DFT results

r²SCAN+rVV10 predicts that Rh_2 adsorbed on Si(100)-(2×1) with every dimer terminated as OH–Si–Si–H and all OH ends on the same side of the row (lowest energy found, reactions with the surface allowed) (remark: this method missed its lab check; an atom lies within the surface; it reacts with the surface, and a lower structure may well be missing) has an energy per atom above the bulk-metal reference of 0.66 eV and a cohesive energy per atom of the adsorbed cluster, including its bonding to the surface, vs. free atoms (positive = bound) of 5.13 eV.